DFT results

Q: What does r2SCAN give for the Ba-Pt-Sn compound BaPtSn3 (#42)?
A: The bulk modulus B is 68 GPa.

Task: estimate the LDA result for a (001)-oriented surface of strontium zinc oxide (Sr2ZnO3) (#15) (17.7 Å film) (remark: doubtful: it includes the strain energy of another functional's geometry).
Answer: E_surf 1.14 J/m²

Task: estimate the HSE06 result for a neutral Al monovacancy in AlKC2O6 (#148) (40-atom cell).
Answer: calculated widest gap in the density of states around E_F 5.689 eV, calculated E_LUMO − E_HOMO 0.000 eV, total spin moment m_s of the cell 3 μ_B and maximum spin magnetic moment on a single atom 0.240 μ_B

Q: What does SCAN+rVV10 give for a substitutional Hg impurity at the Zn site in Ba-Ag-Zn compound BaAg2Zn2 (#139) (1 in 10)?
A: The density of states within about 0.4 eV of the Fermi energy is 0.457 states/eV per atom.

Task: estimate the MEAM (force field) result for MoPt5 (Cmmm).
Answer: cell volume per atom 14.9 A^3/atom

Task: estimate the HSE03 result for a (100)-oriented surface of lanthanum iron aluminum oxide (LaFe2AlO6) (#44) (5.6 Å film) (remark: doubtful: it includes the strain energy of another functional's geometry).
Answer: E_surf 0.93 J/m²

Q: What does PET-OMat-S+D3(BJ) (machine-learned potential) give for BiSbSe3 (Pmn21) (remark: without LO-TO splitting)?
A: The highest Γ-point phonon frequency is 201 cm^-1.

Task: estimate the r2SCAN result for the Ir-Ni compound Ir3Ni (#187).
Answer: cell parameter a 2.705 angstrom and c-axis lattice parameter 8.492 angstrom

Q: What does PBEsol give for a neutral Ca interstitial in calcium iridium zinc phosphide (Ca2Ir4ZnP3) (#115) (30-atom cell, from the pure elements)?
A: The formation energy E_f is 3.51 eV.

Q: What does PET-OMat-S (machine-learned potential) give for a substitutional Pd impurity at the Sc site in rock salt ScSe (#225) (1 in 16)?
A: The substitutional energy is 1.01 eV.

Task: estimate the PBEsol result for the Zr-Pt-Zn-Ga compound Zr3Pt3ZnGa2 (#38).
Answer: density of states within about 0.4 eV of the Fermi energy 0.457 states/eV per atom

Q: What does MVS give for KRhTe2 (R3m)?
A: The calculated E_g (direct) is 1.068 eV.

Task: estimate the HSE06 result for the (11-20) surface of Mn3Co3Si2 (R3m) (7.9 Å film).
Answer: net spin moment 1.88 Bohr magnetons per atom

Task: estimate the PBEsol result for Hg3CdZnSTe4 (#8) (remark: doubtful: the cell and its end members may not have kept one structure).
Answer: energy relative to the composition-weighted average of Cd2Hg3STe4 and Zn2Hg3STe4 in their R3m forms -2.340 meV per atom

Q: What does r2SCAN+rVV10 give for Al2Ga2BAs5 (#160)?
A: The CBM effective mass is 0.10 m₀.

Task: estimate the r2SCAN+rVV10 result for a substitutional Co impurity at the Ni site in iron nickel selenide (FeNiSe4) (#12) (1 in 6).
Answer: substitutional energy -0.05 eV